First-principles data

formula; symmetry; method; atomic volume [Å^3/atom]
BaGa4Sn12; Im-3; r2SCAN meta-GGA; 27.7